Computed values

Formula	System	Theory	Remark	Result
aminated monoclinic HfO2(001), with 3.8 bridging NH2 and 3.8 bridging OH per nm²	surface Hf atom (bonded to 6 O, and to O of the adsorbate; 1.6 Å below the adsorbate-free surface's top heavy atom) beside reacted acetic acid (split into C2H3O2 (on Hf) and H (on N)), coverage 0.95 per nm²	r2SCAN ΔSCF on r2SCAN+rVV10 geometries	its lab check passed, but had no case like this; the surface is metastable, as it has a lower form; other products may be lower; less sure for a transition metal in a compound	core-level Hf 4f7/2 binding-energy shift (relative to the substrate's own line) 0.15 eV; initial-state part of the Hf 4f7/2 shift (relative to the substrate's own line) 0.03 eV; final-state (screening) part of the Hf 4f7/2 shift (relative to the substrate's own line) 0.12 eV
pristine Mo(110)	Hf atom (bonded to 3 N and 5 C) of intact adsorbed HfCp(NMe2)3, θ = 0.89 nm⁻²	PBEsol ΔSCF on r2SCAN+rVV10 geometries	not checked against measurements; less sure for a transition metal in a compound	core-level Hf 4f7/2 binding-energy shift (relative to Hf bonded to 3 N and 5 C in gaseous HfCp(NMe2)3, after adding the adsorbate-free surface's work function) 0.11 eV
F/Si(100)-(2×1) (1 ML, one F per dimer atom)	Hf atom (bonded to 4 Cl, and to F of the surface) of intact adsorbed HfCl4, θ = 0.85 nm⁻²	r2SCAN ΔSCF on r2SCAN+rVV10 geometries	not checked against measurements; at best metastable, as a reacted form is lower; less sure, as electrons probably drifted into a level that the hole pulls down; less sure for a transition metal in a compound	core-level Hf 4f7/2 binding-energy shift (relative to Hf bonded to 4 Cl in gaseous HfCl4) -0.92 eV; final-state (screening) part of the Hf 4f7/2 shift (relative to Hf bonded to 4 Cl in gaseous HfCl4) -1.32 eV
amorphous Si3N4 with 4.3 NH2 and 4.3 NH per nm²	Hf atom (in Br3Hf; bonded to 3 Br, and to 2 N of the surface) of reacted HfBr4 (split into Br3Hf (on N) and Br (on Si)), coverage 0.86 per nm²	r2SCAN ΔSCF on r2SCAN+rVV10 geometries	not checked against measurements; one small patch, and a learned potential made the glass; the surface is metastable, as it has a lower form; other products may be lower; less sure, as electrons probably drifted into a level that the hole pulls down; less sure for a transition metal in a compound	core-level Hf 4f7/2 binding-energy shift (relative to Hf bonded to 4 Br in gaseous HfBr4) -2.89 eV; final-state (screening) part of the Hf 4f7/2 shift (relative to Hf bonded to 4 Br in gaseous HfBr4) -1.12 eV
bare α-Al2O3(0001)	Hf atom (in HfI3; bonded to 3 I, and to 3 O of the surface) of reacted HfI4 (split into HfI3 (on Al and O) and I (on Al)), coverage 0.73 per nm²	r2SCAN ΔSCF on r2SCAN+rVV10 geometries	not checked against measurements; other products may be lower; less sure, as electrons probably drifted into a level that the hole pulls down; less sure for a transition metal in a compound	core-level Hf 4f7/2 binding-energy shift (relative to Hf bonded to 4 I in gaseous HfI4) -0.50 eV; final-state (screening) part of the Hf 4f7/2 shift (relative to Hf bonded to 4 I in gaseous HfI4) -0.56 eV
α-cristobalite SiO₂(101) surface with 2.4 OSi(CH3)3 and 2.4 OH groups per nm²	Hf atom (in Cl3Hf; bonded to 3 Cl, and to O of the surface) of the adsorbed product of the step O-H* + HfCl4 → O-HfCl3* + HCl, θ = 0.61 nm⁻²	HSE06 ΔSCF on r2SCAN+rVV10 geometries	not checked against measurements; one of several forms of this termination; the product may have lower forms; less sure for a transition metal in a compound	core-level Hf 4f7/2 binding-energy shift (relative to Hf bonded to 4 Cl in gaseous HfCl4) -1.50 eV
NH₂/H-terminated AlN(10-10) (one NH₂ on each top-layer Al, one H on each top-layer N)	Hf atom (bonded to 4 Cl, and to 2 N of the surface) of intact adsorbed HfCl4, θ = 1.08 nm⁻²	r2SCAN ΔSCF on r2SCAN+rVV10 geometries	not checked against measurements; less sure for a transition metal in a compound	core-level Hf 4f7/2 binding-energy shift (relative to Hf bonded to 4 Cl in gaseous HfCl4) -3.23 eV; initial-state part of the Hf 4f7/2 shift (relative to Hf bonded to 4 Cl in gaseous HfCl4) -2.11 eV; final-state (screening) part of the Hf 4f7/2 shift (relative to Hf bonded to 4 Cl in gaseous HfCl4) -1.12 eV
clean (0001) surface of hexagonal La₂O₃	Hf atom (in C6H18HfN3; bonded to 3 N, and to 2 O of the surface) of the adsorbed product of the step Hf(NMe2)4 → Hf(NMe2)3* + NMe2*, θ = 0.83 nm⁻²	PBEsol ΔSCF on r2SCAN+rVV10 geometries	not checked against measurements; the product may have lower forms; a little less sure, as it converged slowly; less sure for a transition metal in a compound	core-level Hf 4f7/2 binding-energy shift (relative to Hf bonded to 4 N in gaseous Hf(NMe2)4) -0.95 eV
clean monoclinic ZrO₂(-111) slab	Hf atom (in C9H24HfN3; bonded to 3 N, and to 3 O of the surface) of the adsorbed product of the step Hf(NEtMe)4 → Hf(NEtMe)3* + NEtMe*, θ = 0.75 nm⁻²	r2SCAN ΔSCF on r2SCAN+rVV10 geometries	not checked against measurements; the product may have lower forms; less sure for a transition metal in a compound	core-level Hf 4f7/2 binding-energy shift (relative to Hf bonded to 4 N in gaseous Hf(NEtMe)4) 1.04 eV; initial-state part of the Hf 4f7/2 shift (relative to Hf bonded to 4 N in gaseous Hf(NEtMe)4) 1.94 eV; final-state (screening) part of the Hf 4f7/2 shift (relative to Hf bonded to 4 N in gaseous Hf(NEtMe)4) -0.90 eV
Ru(0001)-(2×2) with 0.25 ML of O in hcp sites	Hf atom (in C11H13Hf; bonded to 11 C, and to O of the surface) of reacted HfCp2Me2 (split into C11H13Hf (on O) and CH3 (on Ru)), θ = 0.99 nm⁻²	r2SCAN ΔSCF on r2SCAN+rVV10 geometries	not checked against measurements; other products may be lower; less sure for a transition metal in a compound	core-level Hf 4f7/2 binding-energy shift (relative to Hf bonded to 12 C in gaseous HfCp2Me2, after adding the adsorbate-free surface's work function) -0.06 eV; initial-state part of the Hf 4f7/2 shift (relative to Hf bonded to 12 C in gaseous HfCp2Me2, after adding the adsorbate-free surface's work function) 1.86 eV; final-state (screening) part of the Hf 4f7/2 shift (relative to Hf bonded to 12 C in gaseous HfCp2Me2, after adding the adsorbate-free surface's work function) -1.92 eV
(111)-oriented TiN with O on every N site of the next growth layer and H attached to one of every three such O atoms	Hf atom (bonded to 4 Cl, and to O of the surface) of intact adsorbed HfCl4, θ = 1.08 nm⁻²	PBEsol ΔSCF on r2SCAN+rVV10 geometries	not checked against measurements; an idealized termination; less sure for a transition metal in a compound	core-level Hf 4f7/2 binding-energy shift (relative to Hf bonded to 4 Cl in gaseous HfCl4, after adding the adsorbate-free surface's work function) -3.81 eV